First-principles data

tetragonal TiAlN in I-4m2 was studied in DFT-HSE06 (remark: doubtful: it includes the strain energy of another functional's geometry), where its formation energy equals -0.79 eV per atom.